First-principles data

OH-covered bixbyite In2O3(111), bridging OH site density 3.4 per nm², reaction O-Sn(OMe)3* + H2O → O-Sn(OH)(OMe)2* + MeOH (co-reactant's ligand exchange; following O-H* + Sn(OMe)4 → O-Sn(OMe)3* + MeOH; the grafted Sn is bonded to two O of the surface), 1.78 nm² cell by rev-vdW-DF2//r2SCAN+rVV10 (remark: r2SCAN+rVV10 missed its lab check on barriers; the barrier may be largely the molecule's release from another site) -> activation barrier (from the adsorbed state) 0.81 eV, transition-state energy (relative to the separated reactants) -0.34 eV, reverse barrier (from the adsorbed products) 0.03 eV, overall barrier (largest rise from any state to a later one, desorption included) 1.25 eV
C on O's site with added H near the interface of amorphous SiO2 on β-Ga2O3(-201), 3.2 Å into the β-Ga2O3 from interface 1 by r²SCAN (remark: one site in one model; the passivant doesn't stay bonded at the defect; its depth differs with its charge; not checked against measurements) -> binding energy (positive if bound) relative to interstitial H 5.2 Å into the β-Ga2O3 (Fermi level at the CBM of β-Ga2O3) 0.77 eV
a-InGaZnO (In:Ga:Zn = 5:1:6), Zn atom (bonded to 4 O; 3.53 Å from the defect) at an O vacancy with one H 2.7 Å away (charge -1; as H on metal; the missing O was bonded to 2 In and 2 Zn; the metals nearest to the vacant site are In at 1.7 Å, Zn at 1.9 Å, In at 2.0 Å, Zn at 2.7 Å and Ga at 3.6 Å) by HSE06 on r2SCAN geometries (remark: such values missed their lab check; a learned potential made the glass; it may ionize in a larger cell; metals trap two of the electrons, and in HSE06 such forms are almost never as stable as charge +1; the sign means little, as η is near 1) -> quadrupole coupling C_Q of ⁶⁷Zn -26.9 MHz
gaseous Si(GeH3)F3, name: trifluoro(germyl)silane by G0W0@ωB97X-D3(BJ)//ωB97X-D3(BJ) -> binding energy of occupied level 1 (counted from the highest, with levels of like energy grouped) 11.8 eV, binding energy of occupied level 2 (counted from the highest, with levels of like energy grouped) 13.0 eV, binding energy of occupied level 3 (counted from the highest, with levels of like energy grouped) 15.6 eV, binding energy of occupied level 4 (counted from the highest, with levels of like energy grouped) 16.1 eV, binding energy of occupied level 5 (counted from the highest, with levels of like energy grouped) 16.8 eV, binding energy of occupied level 6 (counted from the highest, with levels of like energy grouped) 17.3 eV
layered hexagonal AlN co-doped with 16.7 cat% Zn and 16.7 cat% Si, held flat, clamped to the wurtzite phase's (0001) plane at +1% biaxial strain, one quasi-random Al32Zn8Si8N48 cell by r2SCAN+rVV10 -> volume per cation site 19.06 Å³, c/a ratio 1.437, mean in-plane stress (positive if tensile) -22.2 GPa
the gas-phase dissociative electron attachment e⁻ + VH(vinyl)3 → VH(vinyl)2⁻ (rearranged) + C2H3 by ωB97M-V//ωB97X-D3(BJ) (remark: not checked against measurements; unsure, as CCSD(T) disagrees) -> thermochemical threshold energy at 0 K 0.92 eV
otherwise H-covered Ge(001)-2×1, reaction H* + Br* → HBr(g) (recombinative desorption) at the two atoms of one dimer (Ge-H and Sn-Br), 2.56 nm² cell by r2SCAN+rVV10 (remark: this method missed its lab check on barriers; no saddle was found) -> activation barrier 2.17 eV
bare (110) surface of RuAl, ordered monolayer of the carboxylic acid C12H24O2 (R-COOH → RCOO* + ½ H2, R = undecyl) by optB88-vdW on rev-vdW-DF2 geometries (remark: not checked against measurements; r2SCAN+rVV10's magnetism here may be an artefact; a small difference, which magnifies errors) -> reaction energy per added molecule (on going from 3.19 to 3.99 per nm², negative if favourable) -2.8 eV, reaction energy per added molecule (on going from 3.99 to 5.32 per nm², negative if favourable) -3.1 eV
cubic SrTiO3 (Pm-3m), Mn(i), in the growth that favours it most, with chemical potentials relative to the elements of 0 eV for Mn by r2SCAN with HSE06 band edges (remark: not converged with the cell's size; a lower state may be missing; not checked against measurements) -> formation energy with Fermi level at valence band top (charge +5) -5.94 eV
surface of amorphous HfO2, initially bare, with 15.1 HF per nm² added, recoil ejection of HfF3 from the surface, kick along the outward normal to the group HfF3 as a whole, which has 3 Hf-F bonds to the surface and whose Hf lies 1.54 Å below the highest atom, 1.19 nm² cell at 0 K, one trajectory after a recoil of 14.88 eV, the departing fragment being the kicked atoms with any ligands that hung on them, less any that have broken away by r2SCAN molecular dynamics (remark: may be off, as the trajectory didn't conserve energy well; a learned potential made the glass) -> magnetic moment within the departing fragment's atomic spheres (at 14.8 fs) 0.00 μB, magnetic moment within the departing fragment's atomic spheres (at 31.3 fs) 0.00 μB, magnetic moment within the departing fragment's atomic spheres (at 47.8 fs) 0.00 μB, magnetic moment within the departing fragment's atomic spheres (at 67.3 fs) 0.00 μB, magnetic moment within the departing fragment's atomic spheres (at 88.3 fs) 0.00 μB, magnetic moment within the departing fragment's atomic spheres (at 110.8 fs) 0.00 μB
α-cristobalite SiO2(101) surface with 4.9 single silanol groups per nm², band of the bend of OH bonded to Si (the lower in wavenumber of 2 such; one mode per cell) at the reacting site after the step Mg-O-H* + Hf(NMe2)4 → Mg-O-Hf(NMe2)3* + HNMe2 (earlier: MgCp2 binds at O-H and loses Cp as CpH, then H2O replaces the grafted group's Cp with OH, releasing CpH), 1.6 nm² cell by GGA-PBEsol (remark: not checked against measurements; the product may have lower forms) -> infrared intensity (per cell, field normal to the surface) 1.2 km/mol
a-InGaZnO (In:Ga:Zn = 2:1:3), O atom (bonded to 2 Ga and 1 Zn; to 1 Ga and 2 Zn without the defect; 3.64 Å from the defect) at an O vacancy holding one H (charge +1; as H on metal; the missing O was bonded to 1 In, 1 Ga and 1 Zn; nearest metals Zn at 1.9 Å, In at 2.2 Å, In at 3.0 Å, Zn at 3.1 Å and Zn at 3.1 Å) by r²SCAN (remark: not checked against measurements; a learned potential made the glass; includes a lasting rearrangement of the glass; without the cell's charged background, about 0.2 eV higher per unit of positive charge; with the core hole its sign may differ) -> initial-state O 1s binding-energy shift (relative to its element's mean in the defect-free film) 0.42 eV, initial-state O 1s binding-energy shift (relative to the same atom without the defect) 0.64 eV